Simulation summary

r²SCAN+rVV10 predicts that F-substituted (6.1 N per nm², 3 F per N removed) GaN(10-10) with one F atop each top Ga and one H atop each top N (cell area 0.99 nm²) (remark: from a provisional projection) has a mean ICOHP in the unmodified structure for the back bonds to N that remain intact when surface Ga binds 4 added F and is lifted of -5.68 eV and a bond-averaged ICOHP after modification between a lifted surface Ga bound to 4 added F and the N neighbours to which it is still back-bonded of -5.33 eV.

r²SCAN+rVV10 predicts that the (0001) face of β-Si<sub>3</sub>N<sub>4</sub> (6.0 NH<sub>2</sub> + 6.0 NH per nm²) after adsorption of 5.3 HF per nm² (cell area 1.50 nm²) (remark: from a provisional projection) has an initial-state average ICOHP of the back bonds to N left unbroken, for surface Si that gains 1 added F neighbours of -8.21 eV and a bond-averaged ICOHP for intact back bonds from surface Si with 1 added F to neighboring N, after modification of -8.46 eV.

r²SCAN+rVV10 gives ZrN(100) from a bare start, with 4.8 N per nm² substituted, each by 3 F (cell area 0.84 nm²) (remark: a rebuilt layer, which a real surface needn't reach; from a provisional projection; its electronic state is in doubt) a mean ICOHP in the unmodified structure for the back bonds to N that remain intact when surface Zr binds 5 added F and is lifted of -3.57 eV and a bond-averaged ICOHP after modification between a lifted surface Zr bound to 5 added F and the N neighbours to which it is still back-bonded of -4.12 eV.